First-principles data

* wurtzite AlN (P63mc), C on N's site next to interstitial H, charge -1, spin 1/2, about Cs symmetry: r2SCAN on HSE06 geometries (remark: this charge is never the stable one) total spin population on the Al atoms 0.17 electrons, total spin population on the C atoms 0.24 electrons, total spin population on the H atoms 0.39 electrons, total spin population on the N atoms 0.19 electrons
* alpha-Al₂O₃ (R3̄c), Cuᵢ defect, q = +3, S = 1, approximate S₆ symmetry: PBEsol on HSE06 geometries total spin population on the Al atoms 0.01 electrons, total spin population on the Cu atoms 0.87 electrons, total spin population on the O atoms 1.12 electrons
* 4H-SiC, nearest-neighbor Al_Si–Oᵢ pair, 4H, k site of the Si sublattice, charge state 0 with S = 1/2, near-Cs symmetry: PBEsol on HSE06 geometries total spin population on the Al atoms 0.02 electrons, total spin population on the C atoms 0.81 electrons, total spin population on the O atoms 0.08 electrons, total spin population on the Si atoms 0.09 electrons
* InGaZnO4 (P2/m), Al on Ga's site next to Zn on Ga's site, Ga and Zn ordered in rows, charge 0, spin 1/2, about Cs symmetry: PBEsol on HSE06 geometries total spin population on the Al atoms -0.01 electrons, total spin population on the Ga atoms 0.00 electrons, total spin population on the In atoms 0.00 electrons, total spin population on the O atoms 0.91 electrons, total spin population on the Zn atoms 0.10 electrons